DFT results

Within mBEEF, orthorhombic NbCoP(010) (space group Pnma, orthorhombic) (slab thickness = 5.4 Å) is found to have a work function of 4.46 eV.

Within SOGGA, hexagonal Nb4B2SnAs(11-20) (space group P-6m2, hexagonal) (slab thickness = 5.0 Å) is found to have a work function of 3.99 eV.

Within r2SCAN+SOC, trigonal PtAg2(10-11) (space group P-3m1, trigonal) (slab thickness = 4.6 Å) is found to have a work function of 4.84 eV.

Within HISS, neutral antisite arsenic on the titanium sublattice in a sheet of Ti2SiAsTe2 (24 atoms per supercell) (remark: doubtful) is found to have a work function of 4.75 eV.

Within HSE06, a (110) slab of NbMo (~9 Å thick, outermost Nb replaced by Ta) is found to have a work function of 4.69 eV.

Within vdW-DF3-opt1, the (100) surface of Ti2Mo3Si3 (space group Ibam) (9.6 Å film) is found to have a work function of 4.13 eV.

orthorhombic Co4Pt3Ni(010) (space group Immm, orthorhombic) (slab thickness = 7.5 Å) was studied in r²SCAN, where its work function equals 4.86 eV.

A (001) slab of La8PdSn2 (around 13 Å in thickness, indices relative to the ordered structure's axes) was studied in HSE06, where its work function equals 3.05 eV.

Within PBEsol, monoclinic TaW2(001) (space group C2/m, monoclinic) (slab thickness = 12.1 Å) is found to have a work function of 3.86 eV.

monoclinic La2Ni3Si2(001) (space group C2/m, monoclinic) (slab thickness = 5.9 Å) was studied in PBEsol, where its work function equals 3.75 eV.

Within PBEsol, monoclinic CoMnS3(100) (space group P21/m, monoclinic) (slab thickness = 17.0 Å) is found to have a work function of 5.48 eV.

cubic NiAl12(001) (space group Im-3, cubic) (slab thickness = 7.5 Å) was studied in LDA, where its work function equals 4.09 eV.

Within PBEsol, a (0001) film of Y4Ru2Ag (about 8 Å thick (on the ordered crystal's own axes), with Er for the outermost Y) is found to have a work function of 2.71 eV.

trigonal SrPt2CuSi2(10-10) (space group P-3m1, trigonal) (slab thickness = 7.2 Å) was studied in r2SCAN+SOC, where its work function equals 4.29 eV.

Within r²SCAN, hexagonal Fe3Al2Si(10-10) (space group P63/mmc, hexagonal) (slab thickness = 12.4 Å) is found to have a work function of 4.58 eV.

The (010) surface of Ru2Si (space group Pnma) (8.0 Å film) was studied in BEEF-vdW, where its work function equals 5.00 eV.

Within LDA, trigonal Ru2Ir(10-10) (space group P-3m1, trigonal) (slab thickness = 4.7 Å) is found to have a work function of 5.20 eV.

Within HSE06, orthorhombic MnFe2Co8Ni(010) (space group Cmm2, orthorhombic) (slab thickness = 10.5 Å) is found to have a work function of 4.08 eV.

Within r²SCAN, hexagonal Ti3Al(10-11) (space group P63/mmc, hexagonal) (slab thickness = 13.5 Å) is found to have a work function of 3.97 eV.

The (100) surface of BiSb3Te6 (space group Imm2) (6.5 Å film) was studied in HSE06, where its work function equals 4.63 eV.

Within HSE06, orthorhombic ZrPdSn(010) (space group Pnma, orthorhombic) (slab thickness = 9.0 Å) is found to have a work function of 4.36 eV.

tetragonal Zr2Sn(001) (space group I4/mmm, tetragonal) (slab thickness = 14.3 Å) was studied in PBEsol, where its work function equals 3.68 eV.

Within r²SCAN, the (100) surface of LaCoGeN (space group P4/nmm) (5.7 Å film) is found to have a work function of 2.75 eV.

trigonal Sc2CuGa3(11-20) (space group P3m1, trigonal) (slab thickness = 6.3 Å) was studied in r²SCAN, where its work function equals 4.17 eV.